DFT results

r2SCAN+rVV10 gives an isolated Bi adatom at the B-type step (triangular microfacet) on Ir(111) (remark: the program warned about an electronic state) an E(step foot) − E(terrace) of -0.628 eV.

r2SCAN+rVV10 predicts that an isolated Ta adatom at the B-type step (triangular microfacet) on Ru(0001) (remark: the program warned about an electronic state; the slab's magnetism may be an artefact) has an E(step foot) − E(terrace) of -0.812 eV.